- cubic Laves phase CaPd$_2$, external pressure of 1.5 GPa: PBE cell length a 7.700 angstrom, mass density 7.359 g cm⁻³, mean nearest-neighbour distance 2.879 angstrom [experiment: CaPd2 (C15 Cu2Mg type, Fd-3m) at ambient pressure: a = 7.665 Å]
- LaTi$_2$BiO$_6$ [R32, No. 155], ε$_{biax}$ = +1.6% in the (0001) plane, all other strains zero: LDA electronic DOS in a window of about ±0.2 eV centered on the Fermi energy 0.417 states/eV per atom
- Ga5AlN6 [Cm]: LDA harmonic average of the effective mass of holes over crystal directions 0.423 m0
- Sr$_2$ZrTiO$_6$ [Amm2, No. 38]: PBEsol ΔH$_f$ -3.31 eV atom⁻¹
- Sn$_2$OS [P$\bar{4}$m2, No. 115]: rev-vdW-DF2 ΔH$_f$ -0.65 eV atom⁻¹
- GeSiN$_2$O [Cm, No. 8]: PBE cell length a 5.673 angstrom, unit-cell edge length b 9.166 angstrom, unit-cell parameter c 5.034 angstrom, mass density 3.672 g cm⁻³, mean nearest-neighbour distance 1.721 angstrom, angle between the a and c axes of the conventional cell 90.52 degrees
- InAlAsSb [Pmm2], -1.5% biaxial strain in the (100) plane: PBE volume per atom 28.8 Å3/atom
- TiMo$_3$CN$_3$ [P3m1, No. 156], biaxial ε$_∥$ = -0.8%, (0001) plane: r2SCAN cell length a 2.853 angstrom, unit-cell parameter c 11.26 angstrom, mass density 8.159 g cm⁻³, mean nearest-neighbour distance 2.150 angstrom, shortest Mo–neighbor distance in the first coordination shell 2.130 angstrom, maximum first-shell bond length around molybdenum 2.244 angstrom